Computed values

Rb2Bi2Se3O9F2 (space group Cm) by r2SCAN shifted to the HSE06 gap -> refractive index at long wavelengths 1.90, electronic permittivity 3.62, refractive index at 589 nm 1.95, birefringence at long wavelengths 0.086, birefringence at 589 nm 0.094, Abbe number 28
Ba2Pt4In3Ge (space group P-4m2) by DFT-r2SCAN -> absorption of a small sphere in water (400 to 700 nm) 27 μm²/μm³, absorption of a small sphere in water (700 to 1350 nm) 4.9 μm²/μm³
Zr2NiGe2 (space group C2/m) by DFT-r2SCAN -> nearest neighbours (Ni–Ge) 2.31 Å, nearest neighbours (Zr–Ge) 2.75 Å
Sn4Pt2Ca (space group Pnma) by DFT-r2SCAN -> mean Bader basin volume (Ca) 14.1 Å³, mean Bader basin volume (Pt) 25.6 Å³, mean Bader basin volume (Sn) 22.6 Å³